Calculations on a Zn atom (bonded to 4 O; 3.21 Å from the defect) at an O vacancy (charge 0; the missing O was bonded to 2 In and 1 Zn; nearest metals In at 1.9 Å, Zn at 2.3 Å, Zn at 2.6 Å, In at 2.7 Å and Zn at 3.2 Å) in amorphous indium gallium zinc oxide with an atomic ratio of In:Ga:Zn = 2:1:2 with r2SCAN (remark: such values missed their lab check; a learned potential made the glass; it may ionize in a larger cell) yield a quadrupole coupling C_Q of ⁶⁷Zn of -24.7 MHz and a field-gradient asymmetry η of 0.45.
Calculations on a Zn atom (bonded to 4 O; 3.25 Å from the defect) at an O vacancy holding one H (charge +1; as H on metal; the missing O was bonded to 1 In, 1 Ga and 1 Zn; nearest metals Ga at 1.9 Å, In at 2.1 Å, Zn at 2.2 Å, Ga at 3.5 Å and Zn at 3.6 Å) in amorphous indium gallium zinc oxide with an atomic ratio of In:Ga:Zn = 1:4:1 with LAK on r2SCAN geometries (remark: such values missed their lab check; a learned potential made the glass) yield a quadrupole coupling C_Q of ⁶⁷Zn of -19.5 MHz.
Calculations on a Zn atom (bonded to 4 O at 1.98 to 2.13 Å) in amorphous Ga-Zn-O with Ga:Zn = 2:1 (defect-free, quenched sample 4) with r2SCAN with semicore states (remark: such values missed their lab check; a learned potential made the glass) yield a quadrupole coupling C_Q of ⁶⁷Zn of -23.2 MHz.
With HSE06 on r2SCAN geometries, we obtain for a Zn atom (bonded to 4 O; 3.20 Å from the defect) at an O vacancy (charge +2; the missing O was bonded to 2 Ga and 2 Zn; nearest metals Zn at 2.1 Å, Ga at 2.5 Å, Ga at 2.6 Å, Ga at 2.6 Å and Zn at 2.7 Å) in amorphous Ga-Zn-O with Ga:Zn = 1:2 (remark: such values missed their lab check; a learned potential made the glass) a quadrupole coupling C_Q of ⁶⁷Zn of 16.0 MHz.
With HSE06 on r2SCAN geometries, we obtain for a Zn atom (bonded to 4 O; 2.47 Å from the defect) at interstitial H (charge +1; as a hydroxyl; nearest metals Zn at 2.4 Å, Zn at 2.5 Å, Zn at 2.7 Å, In at 2.8 Å and Zn at 3.0 Å) in amorphous In-Zn oxide (In:Zn = 1:3) (remark: such values missed their lab check; a learned potential made the glass) a quadrupole coupling C_Q of ⁶⁷Zn of 19.0 MHz.
Calculations on a Zn atom (bonded to 4 O at 1.90 to 2.07 Å) in amorphous indium gallium zinc oxide with an atomic ratio of In:Ga:Zn = 1:3:6 (defect-free, quenched sample 8) with r2SCAN with semicore states (remark: such values missed their lab check; a learned potential made the glass) yield a quadrupole coupling C_Q of ⁶⁷Zn of -26.6 MHz.
Calculations on a Zn atom (bonded to 3 O at 1.86 to 1.93 Å) in amorphous Ga-Zn-O with Ga:Zn = 1:1 (defect-free, quenched sample 5) with LAK on r2SCAN geometries (remark: such values missed their lab check; a learned potential made the glass) yield a quadrupole coupling C_Q of ⁶⁷Zn of 53.2 MHz.
Calculations on a Zn atom (bonded to 4 O; 3.45 Å from the defect) at interstitial H (charge -1; as H on metal; nearest metals Zn at 1.7 Å, Zn at 1.7 Å, Zn at 2.2 Å, Zn at 2.8 Å and Zn at 3.4 Å) in amorphous Ga-Zn-O with Ga:Zn = 1:5 with r2SCAN (remark: such values missed their lab check; a learned potential made the glass; usually not the lowest form at this charge; the sign means little, as η is near 1) yield a quadrupole coupling C_Q of ⁶⁷Zn of 16.2 MHz and a field-gradient asymmetry η of 0.95.
With HSE06 on r2SCAN geometries, we obtain for a Zn atom (bonded to 3 O; to 4 O without the defect; 2.75 Å from the defect) at interstitial H (charge -1; as a hydroxyl; nearest metals In at 2.4 Å, In at 2.6 Å, Zn at 2.7 Å, Zn at 2.7 Å and In at 2.8 Å) in amorphous In-Zn-O with In:Zn = 2:1 (remark: such values missed their lab check; a learned potential made the glass; it may ionize in a larger cell; metals trap two of the electrons, and in HSE06 such forms are almost never as stable as charge +1) a quadrupole coupling C_Q of ⁶⁷Zn of 31.5 MHz.
With r2SCAN, we obtain for a Zn atom (bonded to 3 O and 1 H; to 4 O without the defect; 1.73 Å from the defect) at an O vacancy holding two H (charge 0; as two H on metals; the missing O was bonded to 2 In and 2 Zn; nearest metals In at 2.1 Å, Zn at 2.2 Å, Zn at 2.4 Å, In at 2.8 Å and Zn at 3.0 Å) in amorphous In-Zn-O with In:Zn = 1:2 (remark: such values missed their lab check; a learned potential made the glass; includes a lasting rearrangement of the glass) a quadrupole coupling C_Q of ⁶⁷Zn of -15.5 MHz and a field-gradient asymmetry η of 0.36.
With LAK on r2SCAN geometries, we obtain for a Zn atom (bonded to 5 O; 3.55 Å from the defect) at interstitial H (charge +1; as a hydroxyl; nearest metals Ga at 2.4 Å, Ga at 2.6 Å, Ga at 2.6 Å, In at 2.6 Å and In at 2.9 Å) in amorphous indium gallium zinc oxide with an atomic ratio of In:Ga:Zn = 3:2:1 (remark: such values missed their lab check; a learned potential made the glass) a quadrupole coupling C_Q of ⁶⁷Zn of -10.2 MHz.
With r2SCAN, we obtain for a Zn atom (bonded to 4 O; 3.84 Å from the defect) at an O vacancy holding one H (charge -1; as H on metal; the missing O was bonded to 3 In and 1 Zn; nearest metals In at 2.0 Å, Zn at 2.4 Å, In at 2.4 Å, In at 2.5 Å and Zn at 2.9 Å) in amorphous In-Ga-Zn oxide (In:Ga:Zn = 2:1:3) (remark: such values missed their lab check; a learned potential made the glass; metals trap two of the electrons, and in HSE06 such forms are almost never as stable as charge +1; includes a lasting rearrangement of the glass) a quadrupole coupling C_Q of ⁶⁷Zn of 45.4 MHz and a field-gradient asymmetry η of 0.21.
Calculations on a Zn atom (bonded to 5 O; 3.96 Å from the defect) at an O vacancy (charge +2; the missing O was bonded to 4 Zn; nearest metals Zn at 1.9 Å, Zn at 2.0 Å, Zn at 2.1 Å, Zn at 2.9 Å and Zn at 3.3 Å) in amorphous In-Zn-O with In:Zn = 1:5 with LAK on r2SCAN geometries (remark: such values missed their lab check; a learned potential made the glass) yield a quadrupole coupling C_Q of ⁶⁷Zn of 14.2 MHz.
Calculations on a Zn atom (bonded to 3 O and 2 H; to 4 O without the defect; 1.66 Å from the defect) at an O vacancy holding two H (charge 0; as two H on metals; the missing O was bonded to 2 Ga and 1 Zn; nearest metals Zn at 1.7 Å, Ga at 1.9 Å, Ga at 2.1 Å, Ga at 3.1 Å and Zn at 3.3 Å) in amorphous indium gallium zinc oxide with an atomic ratio of In:Ga:Zn = 1:2:1 with r2SCAN (remark: such values missed their lab check; a learned potential made the glass) yield a quadrupole coupling C_Q of ⁶⁷Zn of 14.0 MHz and a field-gradient asymmetry η of 0.77.
With HSE06 on r2SCAN geometries, we obtain for a Zn atom (bonded to 4 O; 3.48 Å from the defect) at interstitial H (charge -1; as a hydroxyl; nearest metals In at 2.7 Å, Zn at 2.7 Å, Ga at 2.8 Å, Zn at 2.8 Å and Zn at 3.3 Å) in amorphous indium gallium zinc oxide with an atomic ratio of In:Ga:Zn = 5:1:6 (remark: such values missed their lab check; a learned potential made the glass; it may ionize in a larger cell; metals trap two of the electrons, and in HSE06 such forms are almost never as stable as charge +1) a quadrupole coupling C_Q of ⁶⁷Zn of 19.3 MHz.
Calculations on a Zn atom (bonded to 4 O and 1 H; to 4 O without the defect; 1.91 Å from the defect) at an O vacancy holding one H (charge -1; as H on metal; the missing O was bonded to 1 In, 1 Ga and 2 Zn; nearest metals Zn at 1.3 Å, Ga at 1.9 Å, Zn at 1.9 Å, In at 2.6 Å and Ga at 3.2 Å) in melt-quenched amorphous InGaZnO4 (quench rate 3 K/ps) with HSE06 on r2SCAN geometries (remark: such values missed their lab check; a learned potential made the glass; it may ionize in a larger cell; metals trap two of the electrons, and in HSE06 such forms are almost never as stable as charge +1) yield a quadrupole coupling C_Q of ⁶⁷Zn of 20.4 MHz.